Calculations on Re substituting for Y in YSi2 (space group P6/mmm) (12.5% Re) with HSE06 yield a density of states within about 0.4 eV of the Fermi level of 0.320 states/eV per atom.
With PBEsol, we obtain for a neutral Ni monovacancy in NiCo2O4 (space group #141) (calculated in a cell of 28 atoms) a density of states within about 0.4 eV of the Fermi level of 0.672 states/eV per atom, a spin polarisation near the Fermi level of -50.51 %, a net spin moment of the cell of 7.998 μB and a largest spin moment on one atom of 1.365 μB.
With r²SCAN, we obtain for Ag substituting for Mg in Mg2Pb (space group Fm-3m) (1 in 16) a density of states within about 0.4 eV of the Fermi level of 0.142 states/eV per atom.
With r²SCAN, we obtain for VSnS4 (space group P21/c) a density of states within about 0.4 eV of the Fermi level of 0.350 states/eV per atom, a spin polarisation near the Fermi level of 35.51 % and a largest spin moment on one atom of 1.778 μB.
With SCAN, we obtain for Y2Ir3Rh (space group R-3m) a density of states within about 0.4 eV of the Fermi level of 0.737 states/eV per atom.
With r²SCAN, we obtain for Al substituting for Sn (site 1 of 3) in Fe5Sn7 (space group I4mm) (1 in 21) a density of states within about 0.4 eV of the Fermi level of 0.516 states/eV per atom, a spin polarisation near the Fermi level of -17.32 %, a net spin moment of the cell of 35.92 μB and a largest spin moment on one atom of 2.677 μB.
With HSE06, we obtain for an Au atom occupying a Cu lattice site in Pd3CuGa2 (space group #123) (substitution level 1/4) a density of states within about 0.4 eV of the Fermi level of 0.282 states/eV per atom.
Calculations on a Pb atom occupying an As lattice site (4-fold site) in CdAs4 (space group #14) (substitution level 1/24) with r2SCAN+SOC yield a density of states within about 0.4 eV of the Fermi level of 0.116 states/eV per atom.